DFT results

Calculations on an isolated Mo adatom on Cu(111) with 0.25 ML of Mo substituted into the surface layer with transition-state theory on RPBE with PBEsol's prefactor (remark: not checked against measurements; functionals disagree on its spin; the added element's arrangement is assumed) yield a rate per path of hopping in the easiest direction (25 °C) of 0.024 s⁻¹, a rate per path of hopping in the easiest direction (100 °C) of 18 s⁻¹, a rate per path of hopping in the easiest direction (250 °C) of 34000 s⁻¹ and a rate per path of hopping in the easiest direction (400 °C) of 2.2e+06 s⁻¹.
Calculations on an antimony adatom on ruthenium (10-10) with transition-state theory on r2SCAN+rVV10 with PBEsol's prefactor (remark: this method missed its lab check on barriers; the slab's magnetism may be an artefact; the prefactor is assumed, and may be tenfold off) yield a rate per path of hopping in the easiest direction (25 °C) of 86000 s⁻¹, a rate per path of hopping in the easiest direction (100 °C) of 2.6e+06 s⁻¹, a rate per path of hopping in the easiest direction (250 °C) of 1.3e+08 s⁻¹ and a rate per path of hopping in the easiest direction (400 °C) of 1.1e+09 s⁻¹.